DFT results

low-cristobalite SiO2(101) with 4.9 single silanol groups per square nanometre, reaction O-VCl3* + NH3 → O-VCl2(NH2)* + HCl (co-reactant's ligand exchange; following O-H* + VCl4 → O-VCl3* + HCl; the grafted V is bonded to one O and one OH of the surface), 1.63 nm² cell; transition-state theory on HSE06-D3(BJ)//r2SCAN+rVV10 with a ωB97M-V cluster correction (remark: r2SCAN+rVV10 missed its lab check on barriers; a lower path may exist); log10(rate/s⁻¹) per free site from the gas at 1 Torr, 400 °C: -1.4; base-10 logarithm of the rate constant (s⁻¹) at 100 °C, with the adsorbed state as the initial state: -10.1; base-10 logarithm of the rate constant (s⁻¹) at 200 °C, with the adsorbed state as the initial state: -5.4; base-10 logarithm of the rate constant (s⁻¹) at 300 °C, with the adsorbed state as the initial state: -2.4; base-10 logarithm of the rate constant (s⁻¹) at 400 °C, with the adsorbed state as the initial state: -0.2